Computed values

clean Pt(111), tetraisopropoxohafnium adsorbed, 1.67 nm² cell by r2SCAN+rVV10 (remark: its electronic state is in doubt) -> shortest distance from the molecule's Hf to the surface's Pt 2.83 Å, shortest distance from the molecule's O to the surface's Pt 2.09 Å, elongation of the molecule's most stretched Hf-O bond on adsorption 11 %, net Bader charge of the adsorbed molecule 0.29 e